Calculated properties

crystal  symmetry  case  functional  remark  result
double perovskite UMgBa2O6  -  -  r²SCAN+U  -  calculated least direct gap 2.60 eV
orthorhombic PbCdNa  Pnma, orthorhombic  -  r2SCAN  -  calculated band gap 0.0 eV
hexagonal EuLiF3  P63/m, hexagonal  transition: Curie  r²SCAN fit to orders, Monte Carlo  -  Curie temperature by the fit to orders 18 K
cubic HfMgF6  Fm-3m, cubic  -  HSE06  -  calculated band gap 9.8 eV
tetragonal Pt4KGe2  I41/amd, tetragonal  -  r2SCAN  -  energy of formation -0.4 eV per atom
KTeO3  Fm-3m  -  HSE06  -  calculated least direct gap 2.07 eV
SBr2  Cc  -  r²SCAN+rVV10  -  static permittivity 6
trigonal Ta2SrBa3O9  P-3m1, trigonal  NSP calculation  PBE  -  density 6.96 g/cm³; cohesive energy 6.43 eV/atom
triclinic Sn2GaKS6  P1, triclinic  -  r²SCAN+rVV10  -  density 3.44 g/cm³; energy above competing phases 42 meV/atom; cohesive energy 3.71 eV/atom
Cs2FeCuH6  P-3m1  -  r2SCAN  -  net moment 0.0 μB per atom
Mg6Sn2Ge  P-3m1  -  r2SCAN  -  bulk modulus 49 GPa
cubic TcCoBa2O6  Fm-3m, cubic  -  r²SCAN+U  -  calculated least direct gap 0.13 eV
tetragonal Sn4RhCs  I4/mcm, tetragonal  -  r2SCAN  -  density 6.10 g/cm³; cohesive energy 3.50 eV/atom; states at Fermi level 0.19 per eV per atom
hexagonal NiCrP  P-62m, hexagonal  double counting: fixed, kelvin: 600  PBEsol+DMFT at 600 K with a fixed double counting  -  magnetic ions' share of the states at the poorer edge of the gap by DMFT, taken as 0 if there is no gap or a wide band sets it 0.0 %
orthorhombic BiLaO2Te  Cmcm, orthorhombic  -  DD-RSH-CAM with spin-orbit coupling  -  calculated excess of the least direct gap over the band gap by DD-RSH-CAM 0.21 eV
monoclinic Y6Se9S2  Pm, monoclinic  -  HSE06  -  calculated band gap 1.1 eV
rhombohedral lithium indium diselenide  R-3m, rhombohedral  -  r2SCAN  -  volume 22 Å³ per atom
laflammeite (Pb2Pd3S2)  -  -  r2SCAN  -  energy of formation -0.5 eV per atom
rhombohedral AlPt2La  R-3m, rhombohedral  -  PBE  -  density 11.95 g/cm³; energy above competing phases 10 meV/atom; cohesive energy 5.79 eV/atom; states at Fermi level 0.34 per eV per atom
hexagonal Ni3Ti3BP2  P-62m, hexagonal  -  r2SCAN  -  bulk modulus 211 GPa
tetragonal PdAgK2F6  I4/m, tetragonal  -  r2SCAN  -  volume 16 Å³ per atom
HgCd2O3  C2  -  r2SCAN  -  volume 14 Å³ per atom
rhombohedral TiScN2  R-3m, rhombohedral  -  derived from ABINIT (r²SCAN) and from the RPA on formation and cohesion (on PBE's orbitals)  -  correction by the RPA to the formation energy 0.15 eV per atom
monoclinic IrO2F2  Cc, monoclinic  -  a study of an altermagnet's splitting in HSE06 (with r²SCAN's k-mesh correction)  from a coarse k-mesh  mean altermagnetic splitting in HSE06 0.067 eV